We ran r2SCAN + spin-orbit coupling on Te2W in P-6m2, #187 (remark: The undoped crystal's own electrons and holes change the coefficient by 10 μV/K or more up to 10¹⁹ per cm³ at 900 K, and the second set's often at heavier doping and lower temperature too. Those values hang on the gap, and on giving electrons and holes the same relaxation time. r2SCAN usually makes a gap too narrow) and found that its equilibrium electron-hole pair density of the undoped crystal at 600 K is 6e+16 cm^-3 and its equilibrium electron-hole pair density of the undoped crystal at 900 K is 1.6e+18 cm^-3.
We ran r2SCAN + spin-orbit coupling on Ca3N2OZn in P4/mmm, #123 (remark: The undoped crystal's own electrons and holes change the coefficient by 10 μV/K or more up to 10¹⁹ per cm³ at 900 K, and the second set's often at heavier doping and lower temperature too. Those values hang on the gap, and on giving electrons and holes the same relaxation time. r2SCAN usually makes a gap too narrow. HSE06 gives these bands a gap of 1.47 eV) and found that its equilibrium electron-hole pair density of the undoped crystal at 600 K is 6.3e+16 cm^-3 and its equilibrium electron-hole pair density of the undoped crystal at 900 K is 1.7e+18 cm^-3.
When Cu2GaInO4 in P-3m1, #164 is calculated with r2SCAN + spin-orbit coupling (remark: The undoped crystal's own electrons and holes change the coefficient by 10 μV/K or more up to 10¹⁸ per cm³ at 600 K and up to 10¹⁹ at 900 K, and the second set's often at heavier doping and lower temperature too. Those values, of which some even have their sign reversed, hang on the gap, and on giving electrons and holes the same relaxation time. r2SCAN usually makes a gap too narrow. HSE06 gives these bands a gap of 1.86 eV), the equilibrium electron-hole pair density of the undoped crystal at 600 K is 1.1e+17 cm^-3 and the equilibrium electron-hole pair density of the undoped crystal at 900 K is 2.5e+18 cm^-3.
We ran r2SCAN + spin-orbit coupling on AsBe2P3Si2 in C2, #5 and found that its equilibrium electron-hole pair density of the undoped crystal at 600 K is 2.4e+14 cm^-3 and its equilibrium electron-hole pair density of the undoped crystal at 900 K is 3.1e+16 cm^-3.